TaSc₂MgN₄ in P2/m, neutral Sc vacancy (site 2 of 2), 32-atom supercell
functional: optB86b-vdW
density of states within about 0.4 eV of the Fermi level: 0.058 states/eV per atom